Computed values

Within PBEsol+DMFT, a Zn-for-Co substitution in CoRh2LaB (P2/m, monoclinic) (site fraction 1/6) is found to have a largest lasting moment of a d shell in the paramagnet of 0.706 μB and a largest instantaneous moment of a d shell of 1.486 μB.
Within PBEsol+DMFT, the (110) face of NiRhMg4 (P4/mmm, tetragonal) (4.4-Å-thick slab) is found to have a largest lasting moment of a d shell in the paramagnet of 0.070 μB, a largest instantaneous moment of a d shell of 0.900 μB and a mass enhancement of the quasiparticles of 1.133.